Calculated properties

With DD-PBE0 on HSE06 geometries, we obtain for the (V_{Ga} + Si_{Ga}) complex in GaAs (charge 0, spin 1, about C1 symmetry, nucleus: As with 3 Ga at 2.44 to 2.46 Å, 3.91 Å from the atom with the most spin) (remark: the ground state is unsure; the isotropic part lacks core polarization) an isotropic part of the ⁷⁵As hyperfine interaction of 139 MHz and a ⁷⁵As anisotropic hyperfine constant b (A∥ = a + 2b) of 65.5 MHz.